Calculated properties

HSE06 gives N substituting for O close to the interface between amorphous Al2O3 and bixbyite In2O3(001) (in bixbyite In2O3, 0.1 Å from interface 1) (remark: one site in one model; a metastable level; includes a wider rearrangement of the stack; this method missed its lab check) an E(+2/+1) − EV in bixbyite In2O3 of 1.84 eV and an E(+1/0) − EV in bixbyite In2O3 of 1.26 eV.